PBEsol ΔSCF on r2SCAN+rVV10 geometries predicts that a Si atom (in SiH2; bonded to 2 H, and to C and Si of the surface) of reacted SiH2 (turned into CH5Si (with CH3 from the slab, on Si)) on SiO2(101) (α-cristobalite, OSiMe3: 2.4 nm⁻², OH: 2.4 nm⁻²) (surface coverage 0.61 nm⁻²) (remark: its lab check passed, but had no case like this; one of several forms of this termination; other products may be lower) has a core-level Si 2p3/2 binding energy (from the vacuum level of the adsorbate-free surface, calibrated to one measured line) of 104.76 eV and a core-level Si 2p3/2 binding-energy shift (relative to the substrate's own line) of -2.82 eV.

r2SCAN ΔSCF on r2SCAN+rVV10 geometries predicts that a surface Si atom (bonded to 4 Ni and Si, and to C of the adsorbate; 0.1 Å above the adsorbate-free surface's top heavy atom) beside intact adsorbed Cr(CO)6 on clean NiSi(010) slab (Miller indices referred to the Pnma cell with b shortest) (surface coverage 0.89 nm⁻²) (remark: its lab check passed, but had no case like this; the thin slab distorts; the surface is metastable, as it has a lower form; at best metastable, as a reacted form is lower) has a core-level Si 2p3/2 binding energy (from the Fermi level, calibrated to one measured line) of 99.06 eV, a core-level Si 2p3/2 binding-energy shift (relative to the substrate's own line) of -0.50 eV, an initial-state part of the Si 2p3/2 shift (relative to the substrate's own line) of -0.48 eV and a final-state (screening) part of the Si 2p3/2 shift (relative to the substrate's own line) of -0.02 eV.

HSE06 ΔSCF on r2SCAN+rVV10 geometries predicts that a surface Si atom (bonded to O and 2 Si, and to F of the adsorbate; 1.5 Å below the adsorbate-free surface's top heavy atom) beside reacted NF3 (split into F2N (on Ge) and F (on Si)) on (100) surface of Si0.5Ge0.5 with each dimer capped by OH at silicon and H at germanium, the groups alternating sides along the row (surface coverage 0.82 nm⁻²) (remark: one random arrangement of the alloy; other products may be lower) has a core-level Si 2p3/2 binding energy (from the vacuum level of the adsorbate-free surface, calibrated to one measured line) of 105.52 eV and a core-level Si 2p3/2 binding-energy shift (relative to the substrate's own line) of 1.78 eV.